SevenNet-0 (machine-learned potential) gives cubic BaTeF$_6$ [Fm$\bar{3}$m] a formation energy of -2.7 eV atom⁻¹.